Simulation summary

At the HSE06 hybrid DFT level, PbCdBr4 in I41/a shows a calculated energy gap of 4.2 eV.
At the G0W0 with spin-orbit coupling level, ordered Mg0.4Cd0.6Se in I-4m2 shows a calculated energy gap of 2.6 eV.
At the HSE06 hybrid DFT level, TlScTeO6 in P321 shows a calculated energy gap of 3.0 eV.
At the r2SCAN meta-GGA level, Cd2Ge2AsP3 in C2 shows a calculated energy gap of 0.9 eV.
According to r2SCAN+rVV10, Li2CdSnTe4 in Pmn21 has a calculated energy gap of 1.3 eV.
According to HSE06 hybrid DFT, AgBe2InTe4 in I-4 has a calculated energy gap of 1.6 eV.
At the HSE06 hybrid DFT level, Pb2InTe2Br in P21/m shows a calculated energy gap of 1.1 eV.
According to HSE06 hybrid DFT, ZnGaAlSiN4 in Pc has a calculated energy gap of 4.7 eV.
At the HSE06+D3 level, ThSn2S4 in I4/mmm shows a calculated energy gap of 0.4 eV.
According to HSE06 with spin-orbit coupling, NaIn5Se4S4 in F-43m has a calculated energy gap of 0.5 eV.
According to DFT (PBEsol), Ca2ZnGeO5 in Pnma has a calculated energy gap of 0.0 eV.
At the HSE06 with spin-orbit coupling level, HgBe2Te3 in Cmc21 shows a calculated energy gap of 1.7 eV.